| crystal | symmetry | case | theory | result |
|---|---|---|---|---|
| CaNixFe1−xSi2O6 (x = 0.25) | C2/c, no. 15 | random alloy | r²SCAN+U | energy of mixing 0.6 meV/atom; mixing enthalpy interaction parameter 0.031 eV per shared site; D_calc 3.69 g/cm³; deviation from Vegard's law, (V − V_Vegard)/V_Vegard 0.0 % |
| C2H12F6N2O6P2U2 | P-1 | (011) surface, ending in HF over H and O | r²SCAN+rVV10 | calculated band gap energy at the crystal face 0.86 eV |
| monoclinic NbDySr2O6 | P21/c, no. 14 | self-trapped hole | r2SCAN | polaron binding energy 0.72 eV; level position above the VBM 1.89 eV; structural distortion energy ΔE_dist 1.17 eV; hopping energy barrier E_hop 0.33 eV |
| stannite ZnCu2SiTe4 | I-42m, no. 121 | silicon vacancy (V_{Si}) | r²SCAN+rVV10 with HSE06 band edges | number of unpaired electrons in the +1 charge state 1; number of unpaired electrons in the -2 charge state 0.00; number of unpaired electrons in the -3 charge state 1; number of unpaired electrons in the -4 charge state 0.00 |
| Y4Pd3Ge | Pmm2 | (010) surface, ending in Y2PdGe over Y2Pd2 | r2SCAN | WF 3.41 eV |
| baddeleyite-type HfO2 | - | magnesium-tungsten pair (Mg_{Hf}–W_{Hf}) | r2SCAN | lowest energy found relative to the nearest-neighbour configuration for defects 4.54 Å apart in charge state 0 0.51 eV |
| HfZr4N5 | I4/m | (310) surface, ending in HfZr4N5 over HfZr4N5 | r2SCAN | out-of-plane displacement of outer nitrogen atoms (positive away from the slab centre) 0.07 Å; out-of-plane displacement of outer zirconium atoms (positive away from the slab centre) -0.12 Å; out-of-plane displacement of outer hafnium atoms (positive away from the slab centre) -0.13 Å |
| orthorhombic Mg2Y4C(110) | Cmmm, no. 65 | terminated by half a layer of Y over Mg | r2SCAN | WF 3.15 eV |